compound  system  method  remark  stable charge across the gap of 4H-SiC [e]
vacant O site near the boundary between a nitrided SiO2 film and the polar faces of the 4H polytype of SiC  depth 3.4 Å in a-SiO2 from interface 2, C-face 4H-SiC(000-1)/nitrided SiO2, site bound to 2 Si  HISS  one site in one model; shallow levels aren't counted  0.00